First-principles data

With binary-encounter-Bethe (BEB) theory on G0W0 levels//ωB97X-D3(BJ), we obtain for gaseous CuCp(CNMe) (name: (cyclopentadienyl)(methyl isocyanide)copper) (remark: not checked against measurements) a Maxwellian electron-impact ionization rate coefficient at Te = 2 eV of 1.3e-15 m³/s, a Maxwellian electron-impact ionization rate coefficient at Te = 3 eV of 7.2e-15 m³/s, a Maxwellian electron-impact ionization rate coefficient at Te = 5 eV of 3.6e-14 m³/s and a Maxwellian electron-impact ionization rate coefficient at Te = 10 eV of 1.7e-13 m³/s.
With binary-encounter-Bethe (BEB) theory on G0W0 levels//ωB97X-D3(BJ), we obtain for gaseous HfCp(NMe2)2 (name: (cyclopentadienyl)bis(dimethylamido)hafnium) (remark: not checked against measurements) a Maxwellian electron-impact ionization rate coefficient at Te = 2 eV of 3.2e-15 m³/s, a Maxwellian electron-impact ionization rate coefficient at Te = 3 eV of 1.5e-14 m³/s, a Maxwellian electron-impact ionization rate coefficient at Te = 5 eV of 6.8e-14 m³/s and a Maxwellian electron-impact ionization rate coefficient at Te = 10 eV of 2.9e-13 m³/s.
With binary-encounter-Bethe (BEB) theory on Hartree-Fock orbitals with an ωB97M-V threshold, we obtain for gaseous ScPhCl2 (name: dichloro(phenyl)scandium) (remark: not checked against measurements) a Maxwellian electron-impact ionization rate coefficient at Te = 2 eV of 5.1e-16 m³/s, a Maxwellian electron-impact ionization rate coefficient at Te = 3 eV of 4.3e-15 m³/s, a Maxwellian electron-impact ionization rate coefficient at Te = 5 eV of 2.9e-14 m³/s and a Maxwellian electron-impact ionization rate coefficient at Te = 10 eV of 1.5e-13 m³/s.
With binary-encounter-Bethe (BEB) theory on G0W0 levels//ωB97X-D3(BJ), we obtain for gaseous ZrCl2Br2 (name: dibromodichlorozirconium) (remark: not checked against measurements) a Maxwellian electron-impact ionization rate coefficient at Te = 2 eV of 4e-16 m³/s, a Maxwellian electron-impact ionization rate coefficient at Te = 3 eV of 3.9e-15 m³/s, a Maxwellian electron-impact ionization rate coefficient at Te = 5 eV of 2.8e-14 m³/s and a Maxwellian electron-impact ionization rate coefficient at Te = 10 eV of 1.4e-13 m³/s.
Calculations on gaseous RhOCl (name: chlorooxorhodium) with binary-encounter-Bethe (BEB) theory on Hartree-Fock orbitals with an ωB97M-V threshold (remark: not checked against measurements; its ionization threshold is unsure) yield a Maxwellian electron-impact ionization rate coefficient at Te = 2 eV of 1.6e-16 m³/s and a Maxwellian electron-impact ionization rate coefficient at Te = 3 eV of 1.5e-15 m³/s.
With binary-encounter-Bethe (BEB) theory on G0W0 levels//ωB97X-D3(BJ), we obtain for gaseous AlMe3(C2H4) (name: (ethylene)trimethylaluminium) (remark: not checked against measurements) a Maxwellian electron-impact ionization rate coefficient at Te = 2 eV of 5e-16 m³/s, a Maxwellian electron-impact ionization rate coefficient at Te = 3 eV of 4.1e-15 m³/s, a Maxwellian electron-impact ionization rate coefficient at Te = 5 eV of 2.7e-14 m³/s and a Maxwellian electron-impact ionization rate coefficient at Te = 10 eV of 1.4e-13 m³/s.
Calculations on gaseous SbH2(tBu) (name: (tert-butyl)dihydridoantimony) with binary-encounter-Bethe (BEB) theory on G0W0 levels//ωB97X-D3(BJ) (remark: not checked against measurements) yield a Maxwellian electron-impact ionization rate coefficient at Te = 2 eV of 6.1e-16 m³/s, a Maxwellian electron-impact ionization rate coefficient at Te = 3 eV of 4.5e-15 m³/s, a Maxwellian electron-impact ionization rate coefficient at Te = 5 eV of 2.7e-14 m³/s and a Maxwellian electron-impact ionization rate coefficient at Te = 10 eV of 1.3e-13 m³/s.
With binary-encounter-Bethe (BEB) theory on Hartree-Fock orbitals with an ωB97M-V threshold, we obtain for gaseous LuOF (name: fluorooxolutetium) (remark: not checked against measurements) a Maxwellian electron-impact ionization rate coefficient at Te = 2 eV of 2.7e-16 m³/s, a Maxwellian electron-impact ionization rate coefficient at Te = 3 eV of 1.9e-15 m³/s, a Maxwellian electron-impact ionization rate coefficient at Te = 5 eV of 1e-14 m³/s and a Maxwellian electron-impact ionization rate coefficient at Te = 10 eV of 4.9e-14 m³/s.
Calculations on gaseous Mg(OEt) (name: ethoxomagnesium) with binary-encounter-Bethe (BEB) theory on G0W0 levels//ωB97X-D3(BJ) (remark: not checked against measurements) yield a Maxwellian electron-impact ionization rate coefficient at Te = 2 eV of 8.7e-16 m³/s, a Maxwellian electron-impact ionization rate coefficient at Te = 3 eV of 4.8e-15 m³/s, a Maxwellian electron-impact ionization rate coefficient at Te = 5 eV of 2.3e-14 m³/s and a Maxwellian electron-impact ionization rate coefficient at Te = 10 eV of 9.6e-14 m³/s.
Calculations on gaseous VCp2 (name: bis(cyclopentadienyl)vanadium) with binary-encounter-Bethe (BEB) theory on G0W0 levels//ωB97X-D3(BJ) (remark: not checked against measurements) yield a Maxwellian electron-impact ionization rate coefficient at Te = 2 eV of 1.7e-15 m³/s, a Maxwellian electron-impact ionization rate coefficient at Te = 3 eV of 9.9e-15 m³/s, a Maxwellian electron-impact ionization rate coefficient at Te = 5 eV of 5e-14 m³/s and a Maxwellian electron-impact ionization rate coefficient at Te = 10 eV of 2.2e-13 m³/s.
With binary-encounter-Bethe (BEB) theory on G0W0 levels//ωB97X-D3(BJ), we obtain for gaseous ZrCl2(NEtMe) (name: dichloro(ethylmethylamido)zirconium) (remark: not checked against measurements) a Maxwellian electron-impact ionization rate coefficient at Te = 2 eV of 9.4e-16 m³/s, a Maxwellian electron-impact ionization rate coefficient at Te = 3 eV of 6.2e-15 m³/s, a Maxwellian electron-impact ionization rate coefficient at Te = 5 eV of 3.6e-14 m³/s and a Maxwellian electron-impact ionization rate coefficient at Te = 10 eV of 1.7e-13 m³/s.
Calculations on gaseous P(OH)2 (name: dihydroxophosphorus) with binary-encounter-Bethe (BEB) theory on G0W0 levels//ωB97X-D3(BJ) (remark: not checked against measurements) yield a Maxwellian electron-impact ionization rate coefficient at Te = 2 eV of 3.4e-16 m³/s, a Maxwellian electron-impact ionization rate coefficient at Te = 3 eV of 2e-15 m³/s, a Maxwellian electron-impact ionization rate coefficient at Te = 5 eV of 1.1e-14 m³/s and a Maxwellian electron-impact ionization rate coefficient at Te = 10 eV of 5.1e-14 m³/s.
Calculations on gaseous Cu(acac)(NH3) (name: (acetylacetonato)(ammine)copper) with binary-encounter-Bethe (BEB) theory on Hartree-Fock orbitals with an ωB97M-V threshold (remark: not checked against measurements; its ionization threshold is unsure) yield a Maxwellian electron-impact ionization rate coefficient at Te = 2 eV of 7.3e-16 m³/s and a Maxwellian electron-impact ionization rate coefficient at Te = 3 eV of 4.4e-15 m³/s.
Calculations on gaseous MgCp(CF3) (name: (cyclopentadienyl)(trifluoromethyl)magnesium) with binary-encounter-Bethe (BEB) theory on Hartree-Fock orbitals with an ωB97M-V threshold (remark: not checked against measurements) yield a Maxwellian electron-impact ionization rate coefficient at Te = 2 eV of 4.2e-16 m³/s, a Maxwellian electron-impact ionization rate coefficient at Te = 3 eV of 3.1e-15 m³/s, a Maxwellian electron-impact ionization rate coefficient at Te = 5 eV of 1.9e-14 m³/s and a Maxwellian electron-impact ionization rate coefficient at Te = 10 eV of 1e-13 m³/s.
Calculations on gaseous SnCl2(NMe3) (name: dichloro(trimethylamine)tin) with binary-encounter-Bethe (BEB) theory on G0W0 levels//ωB97X-D3(BJ) (remark: not checked against measurements) yield a Maxwellian electron-impact ionization rate coefficient at Te = 2 eV of 7.5e-16 m³/s, a Maxwellian electron-impact ionization rate coefficient at Te = 3 eV of 5.7e-15 m³/s, a Maxwellian electron-impact ionization rate coefficient at Te = 5 eV of 3.5e-14 m³/s and a Maxwellian electron-impact ionization rate coefficient at Te = 10 eV of 1.7e-13 m³/s.
Calculations on gaseous GeMe3(OSiH3) (name: trimethyl(siloxy)germane) with binary-encounter-Bethe (BEB) theory on G0W0 levels//ωB97X-D3(BJ) (remark: not checked against measurements) yield a Maxwellian electron-impact ionization rate coefficient at Te = 2 eV of 3.3e-16 m³/s, a Maxwellian electron-impact ionization rate coefficient at Te = 3 eV of 3.2e-15 m³/s, a Maxwellian electron-impact ionization rate coefficient at Te = 5 eV of 2.3e-14 m³/s and a Maxwellian electron-impact ionization rate coefficient at Te = 10 eV of 1.3e-13 m³/s.
Calculations on gaseous Pt(allyl)2 (name: bis(allyl)platinum) with binary-encounter-Bethe (BEB) theory on G0W0 levels//ωB97X-D3(BJ) (remark: not checked against measurements) yield a Maxwellian electron-impact ionization rate coefficient at Te = 2 eV of 1.3e-15 m³/s, a Maxwellian electron-impact ionization rate coefficient at Te = 3 eV of 8.2e-15 m³/s, a Maxwellian electron-impact ionization rate coefficient at Te = 5 eV of 4.3e-14 m³/s and a Maxwellian electron-impact ionization rate coefficient at Te = 10 eV of 1.9e-13 m³/s.
Calculations on gaseous CoCp(NCMe) (name: (acetonitrile)(cyclopentadienyl)cobalt) with binary-encounter-Bethe (BEB) theory on Hartree-Fock orbitals with an ωB97M-V threshold (remark: not checked against measurements; a ground state's spin is unsure) yield a Maxwellian electron-impact ionization rate coefficient at Te = 2 eV of 9e-16 m³/s, a Maxwellian electron-impact ionization rate coefficient at Te = 3 eV of 5.2e-15 m³/s, a Maxwellian electron-impact ionization rate coefficient at Te = 5 eV of 2.7e-14 m³/s and a Maxwellian electron-impact ionization rate coefficient at Te = 10 eV of 1.3e-13 m³/s.
Calculations on gaseous TeH(NMe2) (name: (dimethylamido)hydridotellurium) with binary-encounter-Bethe (BEB) theory on G0W0 levels//ωB97X-D3(BJ) (remark: not checked against measurements) yield a Maxwellian electron-impact ionization rate coefficient at Te = 2 eV of 8.7e-16 m³/s, a Maxwellian electron-impact ionization rate coefficient at Te = 3 eV of 5.3e-15 m³/s, a Maxwellian electron-impact ionization rate coefficient at Te = 5 eV of 2.7e-14 m³/s and a Maxwellian electron-impact ionization rate coefficient at Te = 10 eV of 1.2e-13 m³/s.
Calculations on gaseous AsMe2(tBu) (name: (tert-butyl)dimethylarsine) with binary-encounter-Bethe (BEB) theory on G0W0 levels//ωB97X-D3(BJ) (remark: not checked against measurements) yield a Maxwellian electron-impact ionization rate coefficient at Te = 2 eV of 7.5e-16 m³/s, a Maxwellian electron-impact ionization rate coefficient at Te = 3 eV of 5.5e-15 m³/s, a Maxwellian electron-impact ionization rate coefficient at Te = 5 eV of 3.3e-14 m³/s and a Maxwellian electron-impact ionization rate coefficient at Te = 10 eV of 1.7e-13 m³/s.
Calculations on gaseous Mo(CO)(PH3) (name: carbonyl(phosphine)molybdenum) with binary-encounter-Bethe (BEB) theory on G0W0 levels//ωB97X-D3(BJ) (remark: not checked against measurements; a ground state's spin is unsure) yield a Maxwellian electron-impact ionization rate coefficient at Te = 2 eV of 2.6e-15 m³/s, a Maxwellian electron-impact ionization rate coefficient at Te = 3 eV of 1.1e-14 m³/s, a Maxwellian electron-impact ionization rate coefficient at Te = 5 eV of 4.5e-14 m³/s and a Maxwellian electron-impact ionization rate coefficient at Te = 10 eV of 1.6e-13 m³/s.
Calculations on gaseous Hf(NH2) (name: amidohafnium) with binary-encounter-Bethe (BEB) theory on G0W0 levels//ωB97X-D3(BJ) (remark: not checked against measurements) yield a Maxwellian electron-impact ionization rate coefficient at Te = 2 eV of 2.8e-15 m³/s, a Maxwellian electron-impact ionization rate coefficient at Te = 3 eV of 1.1e-14 m³/s, a Maxwellian electron-impact ionization rate coefficient at Te = 5 eV of 3.9e-14 m³/s and a Maxwellian electron-impact ionization rate coefficient at Te = 10 eV of 1.2e-13 m³/s.
With binary-encounter-Bethe (BEB) theory on G0W0 levels//ωB97X-D3(BJ), we obtain for gaseous GeMeI3 (name: triiodo(methyl)germane) (remark: not checked against measurements) a Maxwellian electron-impact ionization rate coefficient at Te = 2 eV of 1.2e-15 m³/s, a Maxwellian electron-impact ionization rate coefficient at Te = 3 eV of 8.6e-15 m³/s, a Maxwellian electron-impact ionization rate coefficient at Te = 5 eV of 4.8e-14 m³/s and a Maxwellian electron-impact ionization rate coefficient at Te = 10 eV of 2.1e-13 m³/s.
Calculations on gaseous RhOF2 (name: difluorooxorhodium) with binary-encounter-Bethe (BEB) theory on G0W0 levels//ωB97X-D3(BJ) (remark: not checked against measurements) yield a Maxwellian electron-impact ionization rate coefficient at Te = 2 eV of 6.9e-17 m³/s, a Maxwellian electron-impact ionization rate coefficient at Te = 3 eV of 7.9e-16 m³/s, a Maxwellian electron-impact ionization rate coefficient at Te = 5 eV of 6.8e-15 m³/s and a Maxwellian electron-impact ionization rate coefficient at Te = 10 eV of 4.4e-14 m³/s.